Calculated properties

[transition-state theory on ωB97M-V//r²SCAN+rVV10] Cl-covered Si0.5Ge0.5(100)-(2×1) in which both atoms of every dimer carry one Cl each, GeCl4 adsorbed, 1.22 nm² cell, gas at 10 Pa (remark: not checked against measurements; one random arrangement of the alloy): log10(equilibrium coverage) of the molecularly adsorbed species at 250 °C, as a fraction of sites and with reactions neglected = -9.4
[transition-state theory on rev-vdW-DF2//r²SCAN+rVV10] amorphous Al2O3 with 7.2 × 10¹⁴ F atoms/cm², bis(ethylbenzene)molybdenum adsorbed, 2.22 nm² cell, gas at 10 Pa (remark: not checked against measurements; a structure isn't fully relaxed; one patch of a glass that a learned potential made; the slab has a lower form): log10(equilibrium coverage) of the molecularly adsorbed species at 250 °C, as a fraction of sites and with reactions neglected = -4.2
[transition-state theory on r²SCAN+rVV10] Si(100)-(2×1) with one Si–NH2 and one Si–H per dimer and all Si–NH2 sites along the same edge of the row, MoO2Cl2 adsorbed on a full inhibitor layer of butanethiol (bound by BuSH + NH2* → C4H9S* + NH3; 3.4 per nm²), 1.18 nm² cell, gas at 10 Pa (remark: not checked against measurements; with estimated vibrations): log10(equilibrium coverage) of the molecularly adsorbed species at 400 °C, as a fraction of sites and with reactions neglected = -10.3
[transition-state theory on rev-vdW-DF2//r²SCAN+rVV10] non-crystalline HfO2 with 6.7 surface OH groups per square nanometer, HfCl4 adsorbed on a full inhibitor layer of phenylphosphonic acid (bound by PhPO3H2 + OH* → PC6H5O3* + H* + H2O; 3.3 per nm²), less one molecule per cell,, 1.19 nm² cell, gas at 10 Pa (remark: not checked against measurements; one patch of a glass that a learned potential made; with estimated vibrations): log10(equilibrium coverage) of the molecularly adsorbed species at 250 °C, as a fraction of sites and with reactions neglected = -1.7
[transition-state theory on HSE06-D3(BJ)//r²SCAN+rVV10] amorphous Ta2O5 with 4.7 OH per nm², carrying the product of O-H* + Ru(acac)2(CO)2 → O-Ru(acac)(CO)2* + Hacac, H2 adsorbed, 1.27 nm² cell, gas at 10 Pa (remark: not checked against measurements; one patch of a glass that a learned potential made; the precursor's own reaction is doubtful; the reference surface relaxed to a lower form; the slab has a lower form): log10(equilibrium coverage) of the molecularly adsorbed species at 250 °C, as a fraction of sites and with reactions neglected = -7.0
[transition-state theory on r²SCAN+rVV10] bare (111) face of copper, hydridodimethylaluminium adsorbed on a full inhibitor layer of butanethiol (bound by BuSH → C4H9S* + ½ H2; 6.1 per nm²), less one molecule per cell,, 1.48 nm² cell, gas at 10 Pa (remark: not checked against measurements; with estimated vibrations): log10(equilibrium coverage) of the molecularly adsorbed species at 250 °C, as a fraction of sites and with reactions neglected = 0.0
[transition-state theory on optB88-vdW//r²SCAN+rVV10] bare (110) face of tungsten, TaCl5 adsorbed on a full inhibitor layer of butanethiol (bound by BuSH → C4H9S* + ½ H2; 6.1 per nm²), 1.48 nm² cell, gas at 10 Pa (remark: not checked against measurements; with estimated vibrations): log10(equilibrium coverage) of the molecularly adsorbed species at 400 °C, as a fraction of sites and with reactions neglected = -7.8
[transition-state theory on HSE06-D3(BJ)//r²SCAN+rVV10] amorphous SiO2 with 4.1 OH per nm², tris(methylcyclopentadienyl)yttrium adsorbed on a full inhibitor layer of (dimethylamino)trimethylsilane (bound by SiMe3(NMe2) + H* → SiC3H9* + C2H7N; 2.8 per nm²), less one molecule per cell,, 1.45 nm² cell, gas at 10 Pa (remark: not checked against measurements; one patch of a glass that a learned potential made; the slab has a lower form; with estimated vibrations): log10(equilibrium coverage) of the molecularly adsorbed species at 250 °C, as a fraction of sites and with reactions neglected = -5.3
[transition-state theory on rev-vdW-DF2//r²SCAN+rVV10] bare Ru(0001), bis(acetylacetonato)dicarbonylruthenium adsorbed on a full inhibitor layer of acetic acid (bound by AcOH → C2H3O2* + ½ H2; 7.6 per nm²), less one molecule per cell,, 1.57 nm² cell, gas at 10 Pa (remark: not checked against measurements; with estimated vibrations): log10(equilibrium coverage) of the molecularly adsorbed species at 250 °C, as a fraction of sites and with reactions neglected = -8.4
[transition-state theory on optB88-vdW//r²SCAN+rVV10] NH-terminated TiN(111) (a full NH monolayer on the sites of the next N layer), tetrakis(ethylmethylamido)hafnium adsorbed, 1.47 nm² cell, gas at 10 Pa (remark: not checked against measurements): log10(equilibrium coverage) of the molecularly adsorbed species at 250 °C, as a fraction of sites and with reactions neglected = -5.4
[transition-state theory on rev-vdW-DF2//r²SCAN+rVV10] hydroxylated rutile SnO2(110) (4.7 terminal and 4.7 bridging OH per nm²), HfCl4 adsorbed on a full inhibitor layer of (dimethylamino)trimethylsilane (bound by SiMe3(NMe2) + H* → SiC3H9* + C2H7N; 2.3 per nm²), less one molecule per cell,, 1.29 nm² cell, gas at 10 Pa (remark: not checked against measurements; sensitive to the slab's thickness; with estimated vibrations): log10(equilibrium coverage) of the molecularly adsorbed species at 250 °C, as a fraction of sites and with reactions neglected = -0.5
[transition-state theory on HSE06-D3(BJ)//r²SCAN+rVV10] β-Si3N4(0001) (surface coverage per nm²: 6.0 Cl, 6.0 NH), MoF6 adsorbed, 1.50 nm² cell, gas at 10 Pa (remark: not checked against measurements): log10(equilibrium coverage) of the molecularly adsorbed species at 250 °C, as a fraction of sites and with reactions neglected = -9.3
[transition-state theory on r²SCAN+rVV10] bare (110) face of molybdenum, MoF6 adsorbed on a full inhibitor layer of butylphosphonic acid (bound by BuPO3H2 → PC4H10O3* + ½ H2; 5.9 per nm²), less one molecule per cell,, 1.54 nm² cell, gas at 10 Pa (remark: not checked against measurements; each molecule is taken to wait as the bound ion; the adsorbed precursor is ionized, so this holds only at about one per cell; the reference layer relaxed to a lower form; with estimated vibrations): log10(equilibrium coverage) of the molecularly adsorbed species at 400 °C, as a fraction of sites and with reactions neglected = 0.0
[transition-state theory on r²SCAN+rVV10] Cu2O(100) with 5.6 bridging OH per nm² (a model of copper's native oxide), carrying the product of O-H* + Ru(EtCp)(dmpd) → O-Ru(EtCp)* + Hdmpd, H2 adsorbed, 1.43 nm² cell, gas at 10 Pa (remark: not checked against measurements; the precursor's own reaction is doubtful): log10(equilibrium coverage) of the molecularly adsorbed species at 250 °C, as a fraction of sites and with reactions neglected = -7.8
[transition-state theory on optB88-vdW//r²SCAN+rVV10] a-MoO3 with 4.1 OH/nm² (Mo native oxide model), tricarbonyl(trimethylenemethane)ruthenium adsorbed on a full inhibitor layer of bis(dimethylamino)dimethylsilane (bound by SiMe2(NMe2)2 + H* → SiC4H12N* + C2H7N; 2.0 per nm²), 1.46 nm² cell, gas at 10 Pa (remark: not checked against measurements; one patch of a glass that a learned potential made; with estimated vibrations): log10(equilibrium coverage) of the molecularly adsorbed species at 250 °C, as a fraction of sites and with reactions neglected = -7.2
[transition-state theory on optB88-vdW//r²SCAN+rVV10] bare (0001) face of cobalt, bis(cyclopentadienyl)cobalt adsorbed on a full inhibitor layer of acetic acid (bound by AcOH → C2H3O2* + ½ H2; 6.8 per nm²), 1.47 nm² cell, gas at 10 Pa (remark: not checked against measurements; its electronic state is in doubt; with estimated vibrations): log10(equilibrium coverage) of the molecularly adsorbed species at 250 °C, as a fraction of sites and with reactions neglected = -9.2
[transition-state theory on optB88-vdW//r²SCAN+rVV10] native oxide of Co metal (wurtzite CoO(0001) model, 5.7 bridging OH groups per nm²), tetrakis(dimethylamido)hafnium adsorbed on a full inhibitor layer of 3-hexyne (bound by hexyne + H* → C6H11*; 2.8 per nm²), 1.40 nm² cell, gas at 10 Pa (remark: not checked against measurements; this method nearly closes the oxide's gap; with estimated vibrations): log10(equilibrium coverage) of the molecularly adsorbed species at 250 °C, as a fraction of sites and with reactions neglected = -8.3
[transition-state theory on rev-vdW-DF2//r²SCAN+rVV10] (0001)-oriented hexagonal La2O3 with a hydroxyl-terminated surface carrying 10.0 OH sites per nm², MoF6 adsorbed, 1.20 nm² cell, gas at 10 Pa (remark: not checked against measurements; includes a surface proton's move; the slab has a lower form; the surface has many forms, and lower ones may exist): log10(equilibrium coverage) of the molecularly adsorbed species at 250 °C, as a fraction of sites and with reactions neglected = 0.0
[transition-state theory on optB88-vdW//r²SCAN+rVV10] native-oxide model for ruthenium consisting of a disordered RuO2 layer on Ru(0001) with 3.8 OH per square nanometre, tetrakis(dimethylamido)molybdenum adsorbed, 1.57 nm² cell, gas at 10 Pa (remark: not checked against measurements; includes a change of the surface's moments; includes a rearrangement of the surface; its electronic state is in doubt; one patch of a glass that a learned potential made): log10(equilibrium coverage) of the molecularly adsorbed species at 250 °C, as a fraction of sites and with reactions neglected = 0.0